Ti substituting for Zr in ZrSnSe4 [Pmn21] (1 in 4) was studied in rev-vdW-DF2 (remark: doubtful: it includes the strain energy of another functional's geometry), where its substitution energy equals 0.8 eV.

The point defect V_Al⁰ (site 3 of 3) in ScAl2N3 [P-6m2, hexagonal] (48-atom simulation cell, with respect to the elemental phases) was studied in SevenNet-0 (machine-learned potential), where its ΔE_f equals 5.2 eV.

Sc6GeTe5 [C2/m, monoclinic] was studied in PET-MAD-S 1.6 (machine-learned potential), where its cell volume per atom equals 25 Å³ per atom.

Ti2CrPt2CuAl2 [P-4m2, tetragonal] was studied in DFT-PBEsol, where its D(E) averaged from about 0.4 eV below to about 0.4 eV above E_F equals 0.518 states/eV per atom.

Within DFT-HSE06, the point defect B_i⁰ in Ta2Pd [P4/nmm, tetragonal] (24-atom supercell) is found to have a D(E) averaged from about 0.4 eV below to about 0.4 eV above E_F of 0.602 states/eV per atom.

the (100) Nb2Rh5Pt5 surface [C2/m, monoclinic] (thickness t = 5.2 Å) was studied in PET-MAD-S 1.6 (machine-learned potential), where its specific surface energy equals 2.4 J m-2.

Pb substituting for Co in L10 CoPt [P4/mmm] (1 in 16) was studied in DFT-PBEsol (remark: doubtful), where its net spin magnetisation per cell equals 33.44 μB.

The point defect Ti_Ga in LiZn2GaSe4 [I-42m, tetragonal] (1 in every 4 substituted) was studied in DFT-HSE06, where its computed E_gap (HOMO-LUMO) equals 1.971 eV, its net spin magnetisation per cell equals 1 μB and its largest local magnetic moment (spin contribution) equals 0.882 μB.

the (001) BeTlBr3 surface [C2/m, monoclinic] (thickness t = 5.4 Å) was studied in DFT-HSE06, where its E_vac − E_CBM equals 2.5 eV.

The point defect V_Ca⁰ in CaPtAuAl2 [P4/nmm, tetragonal] (30-atom simulation cell, with respect to the elemental phases) was studied in optB88-vdW (remark: doubtful: it includes the strain energy of another functional's geometry), where its ΔE_f equals 3.1 eV.

Within DFT-PBEsol, Na3LiC4N4 [Pm, monoclinic] is found to have an alloy formation enthalpy from the Pnma parent compounds LiCN and NaCN of 6.317 meV per atom.

Within rMS-RPBEl, a free-standing 2D crystal of Nb2IrS6 [C2/m, monoclinic] (2-layer stack) is found to have a D(E) averaged from about 0.2 eV below to about 0.2 eV above E_F of 0.152 states/eV per atom.